Computed values

MgLuLi2 (Fm-3m, cubic), (110) facet, film 10.0 angstroms in thickness | WC | electronic density of states near the Fermi level (within about 0.2 eV) 0.954 states/eV per atom
W3GeSi5 (Fmm2, orthorhombic), (100) facet, film 9.1 angstroms in thickness | PBE | electronic density of states near the Fermi level (within about 0.2 eV) 0.540 states/eV per atom
Fe3Sn, slab model of the (0001) surface, thickness ~8 Å, Ga replacing the outermost Sn atoms | PBEsol | electronic density of states near the Fermi level (within about 0.2 eV) 0.829 states/eV per atom | spin polarization near the Fermi level -46.86 % | highest spin magnetic moment among all atomic sites 2.469 Bohr magnetons
VNbN2 (Cmc2_1, orthorhombic), (110) facet, film 11.8 angstroms in thickness | PBEsol | electronic density of states near the Fermi level (within about 0.2 eV) 0.509 states/eV per atom
MgAl2Si2 (P-3m1, trigonal) | PBEsol | electronic density of states near the Fermi level (within about 0.2 eV) 0.185 states/eV per atom
OsSb2, slab model of the (100) surface, thickness ~9 Å, As replacing the outermost Sb atoms | r2SCAN | electronic density of states near the Fermi level (within about 0.2 eV) 0.480 states/eV per atom
MoP (P-6m2), (11-20) surface, 6.4 Å film | PBEsol | electronic density of states near the Fermi level (within about 0.2 eV) 0.763 states/eV per atom
YCl (R-3m, rhombohedral), free-standing 2D crystal, 2-layer-thick film | rev-vdW-DF2 | electronic density of states near the Fermi level (within about 0.2 eV) 1.631 states/eV per atom
ZrSeTe (P3m1), sheet, 2 layers | vdW-DF-C09 | electronic density of states near the Fermi level (within about 0.2 eV) 0.225 states/eV per atom
NiSe (P4/nmm, tetragonal), free-standing 2D crystal, 1-layer | LDA (remark: doubtful) | electronic density of states near the Fermi level (within about 0.2 eV) 1.401 states/eV per atom
NiFe (R-3m), (10-10) surface, 5.8 Å film | LDA | electronic density of states near the Fermi level (within about 0.2 eV) 1.202 states/eV per atom | spin polarization near the Fermi level -72.63 % | highest spin magnetic moment among all atomic sites 2.965 Bohr magnetons
Ti (P6/mmm), (11-20) surface, 11.3 Å film | PBEsol | electronic density of states near the Fermi level (within about 0.2 eV) 1.424 states/eV per atom